{"compound": "beta-Rb2C2O4", "method": "r2SCAN shifted to the HSE06 gap", "refractive index at long wavelengths": 1.57, "electronic permittivity": 2.47, "refractive index at 589 nm": 1.59, "birefringence at long wavelengths": 0.187, "birefringence at 589 nm": 0.200, "Abbe number": 57}
{"compound": "ScNi5", "space_group": "F-43m, No. 216", "method": "DFT (r2SCAN)", "mean Bader basin volume (Sc) [Å³]": 9.8, "mean Bader basin volume (Ni) [Å³]": 12.6}
{"compound": "NaAsBr4", "space_group": "C2/c", "method": "r2SCAN+rVV10", "electron mass within layers [m_e]": 1.1, "electron density of states mass [m_e]": 2.7, "effective density of conduction states at 300 K [per cm³]": 1.1e+20, "distance to the next conduction band [eV]": 0.28, "hole mass [m_e]": 1.8, "hole mass within layers [m_e]": 2.6}
{"compound": "Mg3Rh2Ga2", "space_group": "R-3m, No. 166", "method": "DFT (r2SCAN)", "absorption of a small sphere in water (400 to 700 nm) [μm²/μm³]": 20, "absorption of a small sphere in water (700 to 1350 nm) [μm²/μm³]": 5.6}